Simulation summary

compound & space group & method & DOS at the Fermi level [per eV per atom] \\
\hline
YbCuBi & P6$_{3}$mc & r²SCAN & 0.18 \\
La5InSn3 & P63/mcm & r²SCAN & 0.79 \\
MgHfNb$_{2}$N$_{4}$ & P2/m & r²SCAN & 0.34 \\
Y$_{4}$PtGe$_{8}$ & Pmm2 & r²SCAN & 0.33 \\
Rb2NiRh3F12 & R-3m & r2SCAN+U & 0.27 \\
Co$_{4}$Sn$_{5}$ & P2$_{1}$/m & r²SCAN & 0.31 \\
TiVNi6 & P-6m2 & r²SCAN & 0.48 \\
CaMg$_{2}$AgAu$_{4}$ & R$\bar{3}$m & r²SCAN & 0.31 \\
La$_{8}$PtAu$_{2}$ & C2/m & r²SCAN & 0.82 \\
RhPd$_{14}$Sb & Amm2 & r²SCAN & 1.20 \\
ZrTi2Ga2 & P4/mbm & r²SCAN & 0.78 \\
CaNiGeSi & Cmcm & r²SCAN & 0.38 \\
Zr$_{2}$NbCu & P4/mmm & r²SCAN & 1.02 \\
Mg$_{3}$Rh$_{4}$Sb & R$\bar{3}$m & r²SCAN & 0.22 \\
VMoB$_{2}$ & Pmc2$_{1}$ & r²SCAN & 0.48 \\
Pd$_{6}$AuZn & C2/m & r²SCAN & 0.93 \\
Ti$_{4}$RhPd$_{3}$ & P4/mmm & r²SCAN & 0.85 \\
Ta$_{6}$VW & Cmmm & r²SCAN & 1.00 \\
Hf$_{3}$Cu$_{4}$Sn$_{4}$ & I$\bar{4}$2m & r²SCAN & 0.035 \\
Y$_{2}$Ir$_{5}$B$_{4}$ & Fmmm & r²SCAN & 0.28 \\
VRh$_{2}$Pt$_{3}$ & Fddd & r²SCAN & 1.05 \\
Sr$_{2}$Ag$_{6}$Al$_{3}$ & R$\bar{3}$c & r²SCAN & 0.34 \\
B1 YAs & - & r²SCAN & 0.076 \\
La$_{4}$BiTe$_{2}$S & P2/m & r2SCAN+rVV10 & 0.50 \\